DFT-PBEsol gives ordered W0.5Mo0.5N (space group Amm2) (remark: doubtful: it includes the strain energy of another functional's geometry) an E − E(P-6m2 order, 25% unlike pairs) of 4.371 meV per atom.
SevenNet-l3i5 (machine-learned potential) predicts that ordered Ta0.5Nb0.5N (space group P-6m2) (P-6m2 ordering, 62% unlike pairs) has an E − E(P-6m2 order, 25% unlike pairs) of -1.948 meV per atom.